Within r2SCAN+rVV10, AuTaSe (space group P-3) is found to have a calculated Eg of 0.00 eV.
MgZnO2 (space group Pmc21) was studied in HSE06, where its calculated Eg equals 3.86 eV. Experimentally, Mg0.5Zn0.5O (alloy) has a band gap of 4.5 eV (film, metastable solid solution).
Within HSE06, MgZrIrAl (space group F-43m) is found to have a calculated Eg of 1.44 eV.
CuCo3O4 (space group Cmcm) was studied in r2SCAN+U, where its calculated Eg equals 0.79 eV.
Ba4Ti3Si(BO3)8 (space group R-3c) was studied in HSE06, where its calculated Eg equals 4.35 eV.
Within r²SCAN, Bi2IrTe5 (space group P-1) is found to have a calculated Eg of 0.00 eV.
Within r2SCAN+rVV10, AgSc2O2(PO4) (space group P2/m) is found to have a calculated Eg of 1.17 eV.
Mn2Au3Sb3 (space group R3m) was studied in r2SCAN+rVV10, where its calculated Eg equals 0.00 eV.